| formula | symmetry | system | method | remark | result |
|---|---|---|---|---|---|
| slab of Si(111) whose top-layer atoms are each capped with one Br | - | etch step (*Si)3SiBr + NH3(g) → (*Si)3Si(NH2) + HBr(g) (NH3 replacing Br), 1.15 nm² cell | HSE06-D3(BJ)//r2SCAN+rVV10 with a CCSD(T) cluster correction | not checked against measurements | ΔE<sub>ads</sub> prior to reaction (< 0 when bound) -0.15 eV; energy of the separated products relative to the separated reactants 0.44 eV; energy of reaction from infinitely separated reactants to surface-bound products prior to desorption 0.18 eV; energy required to desorb the volatile reaction product 0.26 eV |
| IGZO (InGaZnO<sub>4</sub>) | - | O primary knock-on atom (PKA), layered, Ga/Zn-ordered structure, axes b < a < c, bonded to 2 Ga and 2 Zn, 182-atom cell at 0 K, kicked about 3° off the line of one of its bonds, away from that neighbour, 62° from pointing at a bonded neighbour, 102° from the c axis, on a line that passes 1.0 Å from the O atom 4.2 Å ahead, one trajectory after a recoil of 15.7 eV | r2SCAN molecular dynamics | - | number of surviving Ga vacancies 0.00; number of surviving In vacancies 0.00; number of surviving O vacancies 1; number of surviving Zn vacancies 0.00; residual misplaced atom count (interstitial, shifted or anti-site) 2; number of same-species replacements 0.00 |
| gas-phase dissociative electron attachment e⁻ + NbCl5(PMe3) → NbCl5⁻ + PMe3 | - | - | r2SCAN-D4//ωB97X-D3(BJ) | not checked against measurements | thermochemical onset at 0 K -1.69 eV |
| non-crystalline In–Ga–Zn oxide with [In]:[Ga]:[Zn] = 3:1:1 | - | Zn atom (bonded to 6 O; 2.56 Å from the defect) at interstitial H (charge +1; as a hydroxyl; nearest metals In at 2.4 Å, Zn at 2.5 Å, Zn at 2.6 Å, In at 2.6 Å and In at 2.6 Å) | LAK on r2SCAN geometries | such values missed their lab check; a learned potential made the glass | ⁶⁷Zn NMR quadrupolar coupling parameter C_Q -15.8 MHz |
| HfO<sub>2</sub> on InGa<sub>3</sub>Zn<sub>2</sub>O<sub>8</sub> (both amorphous) | - | In atom (bonded to 5 O at 2.07 to 2.33 Å; 2.9 Å from the defect's centre; 2.2 Å into the amorphous InGa3Zn2O8 from the interface) at a Ga vacancy with added 2 H (charge -1; 2.9 Å into the amorphous InGa3Zn2O8 from the interface) in a stack | PBEsol ΔSCF on HSE06 geometries | atoms' shifts narrowly missed their lab check; one small model of the interface; includes a wider rearrangement of the stack | In 3d core-electron binding energy shift (ΔCEBE), zeroed at the interior average of the amorphous InGa<sub>3</sub>Zn<sub>2</sub>O<sub>8</sub> film without the defect -0.04 eV; initial-state In 3d CLS vs. the mean line of the defect-free a-InGa<sub>3</sub>Zn<sub>2</sub>O<sub>8</sub> interior 0.04 eV; final-state contribution to the In 3d core-level shift relative to the mean line inside defect-free amorphous InGa<sub>3</sub>Zn<sub>2</sub>O<sub>8</sub> -0.08 eV |
| ZrO<sub>2</sub> on Al<sub>2</sub>O<sub>3</sub> (both amorphous) | - | O atom (bonded to 4 Zr at 2.08 to 2.36 Å; 2.3 Å from the defect's centre; 5.9 Å into the amorphous ZrO2 from the interface) at an O vacancy (charge 0; 5.6 Å into the amorphous ZrO2 from the interface) in a stack | PBEsol ΔSCF on HSE06 geometries | atoms' shifts narrowly missed their lab check; one small model of the interface | O 1s core-electron binding energy shift (ΔCEBE), zeroed at the interior average of the amorphous ZrO<sub>2</sub> film without the defect 0.54 eV; initial-state O 1s CLS vs. the mean line of the defect-free a-ZrO<sub>2</sub> interior 0.58 eV; final-state contribution to the O 1s core-level shift relative to the mean line inside defect-free amorphous ZrO<sub>2</sub> -0.04 eV |
| hydroxylated monoclinic ZrO2(-111), with 4.5 bridging OH per nm² | - | C atom (in C9H17N2O3Zr; bonded to H, 2 C and Zr; one of 5 alike) of the adsorbed product of the step O-Zr(C5H5)(NMe2)2* + O3 → O-Zr(C5H5)(NMe2)(NMeCH2-OOOH)* (earlier: ZrCp(NMe2)3 binds at O-H and loses NMe2 as HNMe2), coverage 0.75 per nm² | PBEsol ΔSCF on r2SCAN+rVV10 geometries | not checked against measurements; the product may have lower forms | carbon 1s core-level binding-energy shift relative to carbon bonded to H, 2 carbon and Zr in gaseous cyclopentadienyltris(dimethylamino)zirconium -0.66 eV |
| vapor-phase conversion of Si(CH<sub>3</sub>)<sub>3</sub>(N(CH<sub>3</sub>)<sub>2</sub>) to SiH(CH<sub>3</sub>)<sub>2</sub>(N(CH<sub>3</sub>)<sub>2</sub>) through ligand exchange with GeH<sub>4</sub> (coproduct GeH<sub>3</sub>CH<sub>3</sub>) | - | - | PBE0-D3(BJ)//ωB97X-D3(BJ) | not checked against measurements | ΔH<sub>rxn</sub> at 298 K 19.4 kJ/mol |
| the gas-phase dissociation Mg(EtCp)(NH2) → Mg(EtCp) + NH2 | - | - | PBE0-D3(BJ)//ωB97X-D3(BJ) | not checked against measurements | D_0 3.40 eV |
| O interstitial in amorphous In-Zn-O (In:Zn = 1:3) | - | at a site where it rests at charge 0 as a peroxide ion, with O bonded to Zn at 1.98 Å, Zn at 2.00 Å, and O bonded to Zn at 1.99 Å, In at 2.14 Å | HSE06 (relaxed in HSE06) | a learned potential made the glass; not checked against measurements, and a related check on crystals missed; one site in one model; includes a lasting rearrangement of the glass | acceptor level (0/-) below E<sub>c</sub> 0.05 eV; double acceptor level (-/2-) below E<sub>c</sub> 1.07 eV; transition level (0/2-) above E<sub>v</sub> 1.62 eV; acceptor level (0/-) above E<sub>v</sub> 2.14 eV; double acceptor level (-/2-) above E<sub>v</sub> 1.11 eV |
| rutile SnO2 | P42/mnm | Ga on Sn's site next to In on Sn's site, charge -1, spin 1/2, about Cs symmetry, nucleus: Sn with 6 O at 2.04 to 2.07 Å, 4.78 Å from the atom with the most spin | DD-PBE0 on HSE06 geometries | the isotropic part lacks core polarization | isotropic ¹¹⁹Sn hyperfine coupling constant A<sub>iso</sub> 13.5 MHz; ¹¹⁹Sn dipolar hyperfine coupling T (A∥ = a<sub>iso</sub> + 2T) 0.42 MHz |
| pentatitanium trisilicide (Ti<sub>5</sub>Si<sub>3</sub>) | P6<sub>3</sub>/mcm | Mn5Si3-type structure, in tension along [2-1-10], other stresses relaxed | r2SCAN | run without spin, though a magnetic state lies lower at the highest stress | relative change in volume ΔV/V<sub>0</sub> under 1% tensile strain 0.5 %; relative change in volume ΔV/V<sub>0</sub> under 2.5% tensile strain 1.3 %; relative change in volume ΔV/V<sub>0</sub> under 5% tensile strain 2.7 %; relative change in volume ΔV/V<sub>0</sub> under 7.5% tensile strain 4.1 %; relative change in volume ΔV/V<sub>0</sub> under 10% tensile strain 5.7 %; relative change in volume ΔV/V<sub>0</sub> under 12.5% tensile strain 7.2 % |
| (10-10) face of beta-Si<sub>3</sub>N<sub>4</sub>, initially unpassivated, after 3.0 N per square nanometer are each substituted with 3 Br | - | 1.32 nm² cell | r2SCAN+rVV10 | a rebuilt layer, which a real surface needn't reach; this coverage is unstable against its neighbours, or a lower structure was missed | pre-modification mean Bader charge of surface Si that becomes bonded to 1 added Br 3.12 e; ⟨q<sub>Bader</sub>⟩ after modification, surface Si coordinated by 1 added Br 3.08 e; mean interatomic distance, prior to modification, along the Si–N back bonds that stay intact, for surface Si binding 1 added Br 1.645 angstrom; d<sub>bb</sub>(Si–N), mean over intact back bonds, after modification, surface Si bonded to 1 added Br 1.766 angstrom |
| Al<sub>2</sub>O<sub>3</sub> (amorphous, bare surface) | - | C atom (bonded to 2 H, O and C) of intact adsorbed EtOH, coverage 0.90 per nm² | r2SCAN+rVV10 | one small patch, and a learned potential made the glass; at best metastable, as a reacted form is lower | bond length d(C-H) 1.09 angstrom; bond length d(C-O) 1.46 angstrom; C-C bond distance 1.51 angstrom; height h above the top non-H atom of the adsorbate-free slab 1.9 angstrom |
| hydroxylated wurtzite ZnO(0001) surface with 5.6 OH per nm² in bridge sites | - | surface Zn atom (bonded to 4 O, and to O of the adsorbate; 1.1 Å below the adsorbate-free surface's top heavy atom; one of 2 alike) beside the adsorbed product of the step OH* + MeOH → OMe* + H2O, coverage 0.92 per nm² | HSE06 ΔSCF on r2SCAN+rVV10 geometries | the slab has an unscreened polarization field; the slab's own field lowers the top's lines by roughly 0.2 eV against the substrate's; its calibration, in a metal, may not carry over; the product may have lower forms | Zn 2p3/2 BE (vs. E<sub>vac</sub> of the adsorbate-free surface, one-point calibration to experiment) 1024.57 eV |
| gaseous IrO2H | - | name: hydridodioxoiridium | binary-encounter-Bethe (BEB) theory on G0W0 levels//ωB97X-D3(BJ) | not checked against measurements | maximum total electron ionization cross section σ<sub>max</sub> 8.53 Å²; peak position of the electron-impact ionization cross section 88 eV |